We ran r2SCAN + T-matrix and Boltzmann transport on Au on Zn's site in ZnInGaO4 in R3m (ordered model, charge +1, no free-carrier scattering, 1e20 defects/cm³) (remark: this method missed its lab check on dopants that give free carriers; the real, disordered material conducts heat much less well) and found that its ⟨τ_ph-def⁻¹⟩ at 0.5 THz (mass difference only) is 0.022 ns⁻¹, its ⟨τ_ph-def⁻¹⟩ at 1 THz (mass difference only) is 0.48 ns⁻¹, its ⟨τ_ph-def⁻¹⟩ at 1.5 THz (mass difference only) is 4.6 ns⁻¹, its ⟨τ_ph-def⁻¹⟩ at 2 THz (mass difference only) is 65 ns⁻¹, its ⟨τ_ph-def⁻¹⟩ at 3 THz (mass difference only) is 44 ns⁻¹ and its ⟨τ_ph-def⁻¹⟩ at 4 THz (mass difference only) is 44 ns⁻¹.

When Zr substituting for Si in 4H-carborundum (4H polytype, quasi-cubic (k) Si site, neutral, 1e20 defects/cm³) is calculated with PBEsol (partly with r2SCAN force constants) + T-matrix and Boltzmann transport (remark: the same calculation in r2SCAN missed its lab check; from a small supercell, whose images affect the defect strongly), the ⟨τ_ph-def⁻¹⟩ at 2 THz (mass difference only) is 0.51 ns⁻¹, the ⟨τ_ph-def⁻¹⟩ at 3 THz (mass difference only) is 3.5 ns⁻¹, the ⟨τ_ph-def⁻¹⟩ at 4 THz (mass difference only) is 20 ns⁻¹, the ⟨τ_ph-def⁻¹⟩ at 6 THz (mass difference only) is 290 ns⁻¹, the ⟨τ_ph-def⁻¹⟩ at 8 THz (mass difference only) is 78 ns⁻¹ and the ⟨τ_ph-def⁻¹⟩ at 12 THz (mass difference only) is 58 ns⁻¹.

When Se substituting for Ge in zinc-blende GeSi (ordered model, charge +1, 1 unpaired electron, no free-carrier scattering, 1e20 defects/cm³) is calculated with r2SCAN + T-matrix and Boltzmann transport (remark: this method missed its lab check on dopants that give free carriers; leaves out scattering by the defect's spin or reorientation; the real, disordered material conducts heat much less well), the ⟨τ_ph-def⁻¹⟩ at 0.5 THz (mass difference only) is 7.4e-05 ns⁻¹, the ⟨τ_ph-def⁻¹⟩ at 1 THz (mass difference only) is 0.0013 ns⁻¹, the ⟨τ_ph-def⁻¹⟩ at 1.5 THz (mass difference only) is 0.0079 ns⁻¹, the ⟨τ_ph-def⁻¹⟩ at 2 THz (mass difference only) is 0.036 ns⁻¹, the ⟨τ_ph-def⁻¹⟩ at 3 THz (mass difference only) is 0.58 ns⁻¹ and the ⟨τ_ph-def⁻¹⟩ at 4 THz (mass difference only) is 0.72 ns⁻¹.

We ran PBEsol (partly with r2SCAN force constants) + T-matrix and Boltzmann transport on F substituting for O in monoclinic gallium sesquioxide (threefold (two octahedral Ga neighbors) O site, charge +1, no free-carrier scattering, 1e20 defects/cm³) (remark: the same calculation in r2SCAN missed its lab check on dopants that give free carriers; the longest shear waves are probably too slow) and found that its ⟨τ_ph-def⁻¹⟩ at 1 THz (mass difference only) is 0.00016 ns⁻¹.

When a substitutional Ti dopant in elemental silicon (Si) (neutral, 1e20 defects/cm³) is calculated with PBEsol (partly with r2SCAN force constants) + T-matrix and Boltzmann transport (remark: the same calculation in r2SCAN missed its lab check; from a small supercell, whose images affect the defect strongly), the ⟨τ_ph-def⁻¹⟩ at 1 THz (mass difference only) is 0.017 ns⁻¹, the ⟨τ_ph-def⁻¹⟩ at 1.5 THz (mass difference only) is 0.098 ns⁻¹, the ⟨τ_ph-def⁻¹⟩ at 2 THz (mass difference only) is 0.40 ns⁻¹, the ⟨τ_ph-def⁻¹⟩ at 3 THz (mass difference only) is 8.0 ns⁻¹, the ⟨τ_ph-def⁻¹⟩ at 4 THz (mass difference only) is 23 ns⁻¹ and the ⟨τ_ph-def⁻¹⟩ at 6 THz (mass difference only) is 14 ns⁻¹.

We ran PBEsol (partly with r2SCAN force constants) + T-matrix and Boltzmann transport on P on Ga's site in zinc-blende GaAs in F-43m (charge +2, no free-carrier scattering, 1e20 defects/cm³) (remark: the same calculation in r2SCAN missed its lab check on dopants that give free carriers) and found that its ⟨τ_ph-def⁻¹⟩ at 0.5 THz (mass difference only) is 0.0041 ns⁻¹, its ⟨τ_ph-def⁻¹⟩ at 1 THz (mass difference only) is 0.078 ns⁻¹, its ⟨τ_ph-def⁻¹⟩ at 1.5 THz (mass difference only) is 0.61 ns⁻¹, its ⟨τ_ph-def⁻¹⟩ at 2 THz (mass difference only) is 3.9 ns⁻¹, its ⟨τ_ph-def⁻¹⟩ at 3 THz (mass difference only) is 22 ns⁻¹ and its ⟨τ_ph-def⁻¹⟩ at 4 THz (mass difference only) is 3.2 ns⁻¹.

When Be substituting for In in c-diindium trioxide (C2-symmetric In site, charge -1, Be relaxed off the site, no free-carrier scattering, 1e20 defects/cm³) is calculated with HSE06 (partly with r2SCAN force constants) + T-matrix and Boltzmann transport (remark: the same calculation in r2SCAN missed its lab check on dopants that give free carriers), the ⟨τ_ph-def⁻¹⟩ at 0.5 THz (mass difference only) is 0.012 ns⁻¹, the ⟨τ_ph-def⁻¹⟩ at 1 THz (mass difference only) is 0.18 ns⁻¹, the ⟨τ_ph-def⁻¹⟩ at 1.5 THz (mass difference only) is 0.83 ns⁻¹, the ⟨τ_ph-def⁻¹⟩ at 2 THz (mass difference only) is 2.4 ns⁻¹, the ⟨τ_ph-def⁻¹⟩ at 3 THz (mass difference only) is 11 ns⁻¹ and the ⟨τ_ph-def⁻¹⟩ at 4 THz (mass difference only) is 35 ns⁻¹.

When H on P's site in zinc-blende InP in F-43m (neutral, H relaxed off the site, like an interstitial beside a vacancy, 1e20 defects/cm³) is calculated with PBEsol (partly with r2SCAN force constants) + T-matrix and Boltzmann transport (remark: the same calculation in r2SCAN missed its lab check), the ⟨τ_ph-def⁻¹⟩ at 0.5 THz (mass difference only) is 0.0039 ns⁻¹, the ⟨τ_ph-def⁻¹⟩ at 1 THz (mass difference only) is 0.078 ns⁻¹, the ⟨τ_ph-def⁻¹⟩ at 1.5 THz (mass difference only) is 0.73 ns⁻¹, the ⟨τ_ph-def⁻¹⟩ at 2 THz (mass difference only) is 3.3 ns⁻¹ and the ⟨τ_ph-def⁻¹⟩ at 3 THz (mass difference only) is 0.54 ns⁻¹.

When P substituting for B in cubic boron nitride (neutral, 1e20 defects/cm³) is calculated with HSE06 (partly with r2SCAN force constants) + T-matrix and Boltzmann transport (remark: the same calculation in r2SCAN missed its lab check; from a small supercell, whose images affect the defect strongly), the ⟨τ_ph-def⁻¹⟩ at 3 THz (mass difference only) is 0.059 ns⁻¹, the ⟨τ_ph-def⁻¹⟩ at 4 THz (mass difference only) is 0.20 ns⁻¹, the ⟨τ_ph-def⁻¹⟩ at 6 THz (mass difference only) is 1.3 ns⁻¹, the ⟨τ_ph-def⁻¹⟩ at 8 THz (mass difference only) is 6.3 ns⁻¹, the ⟨τ_ph-def⁻¹⟩ at 12 THz (mass difference only) is 100 ns⁻¹ and the ⟨τ_ph-def⁻¹⟩ at 16 THz (mass difference only) is 85 ns⁻¹.

We ran PBEsol (partly with r2SCAN force constants) + T-matrix and Boltzmann transport on Cd on Zn's site in ZnTe in F-43m (neutral, 1e20 defects/cm³) (remark: the same calculation in r2SCAN missed its lab check; a lower structure may have been missed; this charge state may not be the stable one) and found that its ⟨τ_ph-def⁻¹⟩ at 0.5 THz (mass difference only) is 0.015 ns⁻¹, its ⟨τ_ph-def⁻¹⟩ at 1 THz (mass difference only) is 0.65 ns⁻¹, its ⟨τ_ph-def⁻¹⟩ at 1.5 THz (mass difference only) is 9.6 ns⁻¹ and its ⟨τ_ph-def⁻¹⟩ at 2 THz (mass difference only) is 6.1 ns⁻¹.

When As on O's site in wurtzite ZnO in P63mc (charge -1, no free-carrier scattering, 1e20 defects/cm³) is calculated with r2SCAN + T-matrix and Boltzmann transport (remark: this method missed its lab check on dopants that give free carriers), the ⟨τ_ph-def⁻¹⟩ at 1.5 THz (mass difference only) is 0.85 ns⁻¹, the ⟨τ_ph-def⁻¹⟩ at 2 THz (mass difference only) is 3.4 ns⁻¹, the ⟨τ_ph-def⁻¹⟩ at 3 THz (mass difference only) is 15 ns⁻¹ and the ⟨τ_ph-def⁻¹⟩ at 4 THz (mass difference only) is 8.8 ns⁻¹.

When Br on N's site in wurtzite AlN in P63mc (charge +2, no free-carrier scattering, 1e20 defects/cm³) is calculated with r2SCAN + T-matrix and Boltzmann transport (remark: this method missed its lab check on dopants that give free carriers), the ⟨τ_ph-def⁻¹⟩ at 2 THz (mass difference only) is 0.82 ns⁻¹, the ⟨τ_ph-def⁻¹⟩ at 3 THz (mass difference only) is 5.7 ns⁻¹, the ⟨τ_ph-def⁻¹⟩ at 4 THz (mass difference only) is 31 ns⁻¹, the ⟨τ_ph-def⁻¹⟩ at 6 THz (mass difference only) is 200 ns⁻¹, the ⟨τ_ph-def⁻¹⟩ at 8 THz (mass difference only) is 60 ns⁻¹ and the ⟨τ_ph-def⁻¹⟩ at 12 THz (mass difference only) is 88 ns⁻¹.

We ran PBEsol (partly with r2SCAN force constants) + T-matrix and Boltzmann transport on Li substituting for In in indium monoarsenide (InAs) (charge -2, no free-carrier scattering, 1e20 defects/cm³) (remark: the same calculation in r2SCAN missed its lab check on dopants that give free carriers; the change in the bonds probably reaches beyond the atoms calculated; the host's gap nearly or wholly closes in this functional) and found that its ⟨τ_ph-def⁻¹⟩ at 0.5 THz (mass difference only) is 0.062 ns⁻¹, its ⟨τ_ph-def⁻¹⟩ at 1 THz (mass difference only) is 1.3 ns⁻¹, its ⟨τ_ph-def⁻¹⟩ at 1.5 THz (mass difference only) is 15 ns⁻¹ and its ⟨τ_ph-def⁻¹⟩ at 2 THz (mass difference only) is 41 ns⁻¹.

When N substituting for P in zinc-blende boron monophosphide in F-43m (neutral, 1e20 defects/cm³) is calculated with r2SCAN + T-matrix and Boltzmann transport (remark: this method missed its lab check), the ⟨τ_ph-def⁻¹⟩ at 1.5 THz (mass difference only) is 0.010 ns⁻¹, the ⟨τ_ph-def⁻¹⟩ at 2 THz (mass difference only) is 0.032 ns⁻¹, the ⟨τ_ph-def⁻¹⟩ at 3 THz (mass difference only) is 0.16 ns⁻¹, the ⟨τ_ph-def⁻¹⟩ at 4 THz (mass difference only) is 0.52 ns⁻¹, the ⟨τ_ph-def⁻¹⟩ at 6 THz (mass difference only) is 3.0 ns⁻¹ and the ⟨τ_ph-def⁻¹⟩ at 8 THz (mass difference only) is 14 ns⁻¹.

We ran HSE06 (partly with r2SCAN force constants) + T-matrix and Boltzmann transport on V on C's site in C in Fd-3m (charge -1, 2 unpaired electrons, no free-carrier scattering, 1e20 defects/cm³) (remark: the same calculation in r2SCAN missed its lab check on dopants that give free carriers; leaves out scattering by the defect's spin or reorientation; from a small supercell, whose images affect the defect strongly) and found that its ⟨τ_ph-def⁻¹⟩ at 4 THz (mass difference only) is 0.51 ns⁻¹, its ⟨τ_ph-def⁻¹⟩ at 6 THz (mass difference only) is 3.6 ns⁻¹, its ⟨τ_ph-def⁻¹⟩ at 8 THz (mass difference only) is 20 ns⁻¹, its ⟨τ_ph-def⁻¹⟩ at 12 THz (mass difference only) is 340 ns⁻¹, its ⟨τ_ph-def⁻¹⟩ at 16 THz (mass difference only) is 100 ns⁻¹ and its ⟨τ_ph-def⁻¹⟩ at 24 THz (mass difference only) is 73 ns⁻¹.

We ran PBEsol (partly with r2SCAN force constants) + T-matrix and Boltzmann transport on Sn on Ga's site in zinc-blende GaSb in F-43m (charge +1, no free-carrier scattering, 1e20 defects/cm³) (remark: the same calculation in r2SCAN missed its lab check on dopants that give free carriers; the host's gap nearly or wholly closes in this functional) and found that its ⟨τ_ph-def⁻¹⟩ at 0.5 THz (mass difference only) is 0.012 ns⁻¹, its ⟨τ_ph-def⁻¹⟩ at 1 THz (mass difference only) is 0.45 ns⁻¹, its ⟨τ_ph-def⁻¹⟩ at 1.5 THz (mass difference only) is 9.0 ns⁻¹, its ⟨τ_ph-def⁻¹⟩ at 2 THz (mass difference only) is 5.6 ns⁻¹ and its ⟨τ_ph-def⁻¹⟩ at 3 THz (mass difference only) is 1.2 ns⁻¹.